First-principles data

PtSe (#131) by DFT-LDA => volume per atom 21 A^3/atom
Ga2InLuO6 (#164) by r²SCAN => θD from elastic constants 490.8 K